formula; case; method; remark; in-plane IR intensity per cell (x + y) [km/mol]
α-cristobalite SiO2(101) surface with 4.9 single silanol groups per nm²; band of the bend of OH bonded to Hf and Si (one mode per cell) at the reacting site after the step Hf-O-H* + ZrCl4 → Hf-O-ZrCl3* + HCl (earlier: HfCl4 binds at O-H and loses Cl as HCl, then H2O replaces the grafted group's Cl with OH, releasing HCl (three times)), 1.6 nm² surface cell; GGA-PBEsol; "not checked against measurements; the product may have lower forms; rough, from few k-points"; 100